According to v2-sregTM, a (010)-oriented Au$_3$InAl surface (space group No. 11) (6.4 Å thick) has a calculated bandgap of 0.00 eV.

At the QSGW level, zinc-blende boron phosphide (space group No. 216) shows an optical absorption threshold at 10 per micron of 4.223 eV, a power reflection coefficient at 589 nm of 24.86 %, a refractive index n (λ = 589 nm) of 2.989, an optical extinction coefficient at a wavelength of 589 nm of 0.000, a refractive index n (λ = 193 nm) of 5.258 and an optical extinction coefficient at a wavelength of 193 nm of 1.650. In experiments on it, the refractive index is 3.

According to DFT-PBEsol, a (0001) film of Co (about 15 Å thick, with Cu for the outermost Co) (remark: doubtful) has a near-E$_F$ spin polarization of -67.25 %.

According to DFT-r2SCAN, Mn2CuCoSe4 (space group P-42m) (remark: doubtful: it includes the strain energy of another functional's geometry) has an excess enthalpy over a mechanical mixture of P-43m Cu$_3$CoSe$_4$ and P-43m Mn$_3$CoSe$_4$ of -42.50 meV per atom.